DFT results

[r2SCAN] Au11Pt4K3 (space group P6/mmm, hexagonal): net magnetic moment μ = 0.00 μB/atom
[r2SCAN+rVV10] In4Li2S5 (space group P-3m1, trigonal): net magnetic moment μ = 0.00 μB/atom
[r2SCAN+rVV10] Cs2LiScCl6 (space group P-3m1): net magnetic moment μ = 0.00 μB/atom
[r2SCAN+D4] Li6NCl3 (space group R-3, rhombohedral): net magnetic moment μ = 0.00 μB/atom
[r2SCAN] Ti3Y2O9 (space group P21/m, monoclinic): net magnetic moment μ = 0.00 μB/atom
[r2SCAN+rVV10] elpasolite BiNaCs2Cl6: net magnetic moment μ = 0.00 μB/atom
[r2SCAN] BaI4 (space group P21, monoclinic): net magnetic moment μ = 0.00 μB/atom
[r2SCAN+rVV10] InTlNa2Br4 (space group Amm2, orthorhombic): net magnetic moment μ = 0.00 μB/atom
[r2SCAN+rVV10] RbSn2Sb2 (space group R-3m): net magnetic moment μ = 0.00 μB/atom
[HSE06] MgPb2TeO6 (space group Fm-3m, cubic): net magnetic moment μ = 0.00 μB/atom
[r2SCAN] Bi3Ti3RbTe (space group R-3m, rhombohedral): net magnetic moment μ = 0.00 μB/atom
[r2SCAN+rVV10] Mo2PoSe4 (space group P-3m1): net magnetic moment μ = 0.00 μB/atom